First-principles data

GGA-PBE predicts that Fe substituting for Ti in Li2TiF6 (P42/mnm) (1 in 4) has a total spin magnetic moment of the cell of 4 Bohr magnetons and a maximum site-projected spin moment of 3.012 Bohr magnetons.
GGA-PBEsol gives a neutral vacancy on the Be sublattice (VBe) in BeZn3O4 (I-42m) (32-atom supercell) (remark: doubtful: the moment doesn't fit the electron count, so bands are partly filled on this k-mesh) a total spin magnetic moment of the cell of 1.854 Bohr magnetons and a maximum site-projected spin moment of 0.269 Bohr magnetons.
r²SCAN gives substitutional Bi on the Sn site (BiSn) in ordered Sn0.5Si0.5O2 (Cmmm) (on 1 of 4 sublattice sites) (remark: doubtful) a total spin magnetic moment of the cell of 0.496 Bohr magnetons and a maximum site-projected spin moment of 0.091 Bohr magnetons.
SCAN predicts that substitutional Ge on the Al site (GeAl) (site 3 of 4) in ordered AlSe0.75S0.25 (P3m1) (on 1 of 16 sublattice sites) (remark: doubtful) has a total spin magnetic moment of the cell of 0.111 Bohr magnetons and a maximum site-projected spin moment of 0.005 Bohr magnetons.